Compound & Symmetry & Functional & Calculated band gap [eV] \\
\hline
Co2TeSeBr2 & Pmm2 & r²SCAN+rVV10 & 0.0 \\
MgInGaTe4 & I-4 & HSE06 & 2.3 \\
Cs3Na3Se4Cl2 & P-62m & r²SCAN & 1.0 \\
NpAu₂ & P6/mmm & r²SCAN & 0.0 \\
Pa₃BiN & Pm3̄m & r²SCAN & 0.0 \\
KAg₃S₂ & C2/m & DD-r²SCANH with spin-orbit coupling & 1.3 \\
Ba₅Mg₂Th₂O₁₁ & I4/mmm & r²SCAN & 2.6 \\
cubic perovskite CsCdF3 & Pm-3m & DD-r²SCANH with spin-orbit coupling & 8.2 \\
BaLa₂ZrO₆ & R3̄ & HSE06 & 5.1 \\
Cu₂TeS₃ & Cc & r²SCAN & 0.8 \\
LiTlF₄ & I4₁/a & r²SCAN+U & 3.4 \\
Co₉H & I4/mmm & r²SCAN & 0.0 \\